DFT results

Mg3Sn5O8 in Cmm2, sheet, 1 layer by LDA (remark: doubtful) => conduction band minimum below the vacuum level 2.76 eV
Hg₃STe₂ in Cmc2₁, No. 36, (010) surface plane, 7.7-Å-thick slab by LDA => conduction band minimum below the vacuum level 4.68 eV
RbCaCO₃F in P6̄m2, No. 187, (112̄0) surface plane, 7.7-Å-thick slab by HSE06 => conduction band minimum below the vacuum level 1.40 eV
InGa3Se3S in Pm, sheet, 1 layer by r2SCAN+D4+SOC => conduction band minimum below the vacuum level 3.85 eV
RbNaHg2Br6 in R-3, (11-20) surface, 10.7 Å film by r2SCAN => conduction band minimum below the vacuum level 3.98 eV
Tl₄ZrTe₄ in C2/m, No. 12, (110) surface plane, 16.2-Å-thick slab by r2SCAN+rVV10 => conduction band minimum below the vacuum level 3.73 eV
NbSe₂I₂, neutral Se-site vacancy (site 1 of 2) in a sheet, simulation box of 30 atoms by PBEsol (remark: doubtful) => conduction band minimum below the vacuum level 4.09 eV
Cd₅SSe₄ in Immm, No. 71, (100) surface plane, 3.9-Å-thick slab by r2SCAN => conduction band minimum below the vacuum level 3.92 eV
PbO in P6₃mc, No. 186, isolated sheet, 1-layer slab by TASK => conduction band minimum below the vacuum level 0.76 eV
Cs₂PoI₆ in Fm3̄m, No. 225, (111) surface plane, 6.8-Å-thick slab by PBEsol => conduction band minimum below the vacuum level 4.04 eV
SnTe₅ in P2/m, No. 10, (100) surface plane, 5.5-Å-thick slab by LDA => conduction band minimum below the vacuum level 5.69 eV
La₃BiSe₂ in P3̄m1, No. 164, (101̄0) surface plane, 7.6-Å-thick slab by HSE06 => conduction band minimum below the vacuum level 3.02 eV
Si2CGe in Fmm2, (100) surface, 3.5 Å film by TM => conduction band minimum below the vacuum level 4.46 eV
16H polytype of CdI₂ in P6₃mc, No. 186, isolated sheet, 1-layer slab by rev-vdW-DF2 => conduction band minimum below the vacuum level 4.10 eV
LuScS2Br2, sheet by r2SCAN+D3(BJ) (remark: doubtful) => conduction band minimum below the vacuum level 4.44 eV
TiCl2 in R3m, sheet, 3 layers by r2SCAN+rVV10 => conduction band minimum below the vacuum level 3.47 eV
CsMgBr₃ in P6₃/mmc, No. 194, (101̄0) surface plane, 19.6-Å-thick slab by LAK => conduction band minimum below the vacuum level 1.12 eV
TeSe₂ in R3̄m, No. 166, isolated sheet, 1-layer slab by HISS => conduction band minimum below the vacuum level 4.98 eV
InSbSe, Pb dopant on a Sb site (site 2 of 2) in a sheet, 1-in-12 replacement by HSE06 (remark: doubtful) => conduction band minimum below the vacuum level 4.70 eV
HfS₂ in Fd3̄m, No. 227, (001) surface plane, 5.1-Å-thick slab by HLE17 => conduction band minimum below the vacuum level 5.58 eV
Cs₂TeCl₄Br₂ in I4/mmm, No. 139, (100) surface plane, 3.8-Å-thick slab by LDA => conduction band minimum below the vacuum level 3.56 eV
HfH₂Se₂ in C2/m, No. 12, (110) surface plane, 13.2-Å-thick slab by HSE06 => conduction band minimum below the vacuum level 4.99 eV
KLi₂As in Pmmn, No. 59, (100) surface plane, 8.9-Å-thick slab by TASK => conduction band minimum below the vacuum level 0.65 eV
β-BiF₃, (100) surface plane, 16.3-Å-thick slab by AM05 => conduction band minimum below the vacuum level 2.79 eV